Calculated properties

With DFT-HSE06, we obtain for As on Ga's site near the interface of Al2O3 on As-terminated In0.5Ga0.5As(001) (2.2 Å into the In0.5Ga0.5As from interface 2, the lower As-terminated (001) face of In0.5Ga0.5As against Al2O3, at a site bonded to 4 As) (remark: one site in one model; this method missed its lab check) an isotropic As-75 hyperfine coupling of the atom with the most spin (charge state +1) of 574.0 MHz.